Computed values

## MoSe$_2$ (6 ML, layer sequence AbA BcB AbA BcB AbA BcB), sites labeled bottom to top, uppercase for anions and lowercase for cations
optB86b-vdW results
remark: not checked against measurements; sensitive to the choice of valence shells
interlayer binding energy per van der Waals gap: 24.97 meV/Å²

## bilayer WS$_2$ (0° twist, sliding from AbA BcB to AbA CaC), under +4% biaxial strain, stacking listed bottom to top, anions in uppercase
optB86b-vdW results
remark: not checked against measurements; this method probably binds layers somewhat too strongly
interlayer binding energy: 24.16 meV/Å²
interlayer slip barrier: 16.94 meV per unit cell
sliding energy barrier per unit area: 1.802 meV/Å²

## AbA–BcB–CaC–BcB stacking configuration of 4-layer WSe$_2$, sites labeled bottom to top, uppercase for anions and lowercase for cations
optB86b-vdW results
remark: not checked against measurements; sensitive to the choice of valence shells
interlayer binding energy per van der Waals gap: 24.80 meV/Å²

## bilayer of GaSe-type Ga2SeTe (Se-Ga-Ga-Te from the bottom) sliding from AbbA BccB to AbbA CaaC stacking, sites labeled bottom to top, uppercase for anions and lowercase for cations
LDA results
remark: not checked against measurements; the LDA lacks long-range dispersion
interlayer binding energy (in AbbA BccB stacking): 10.01 meV/Å²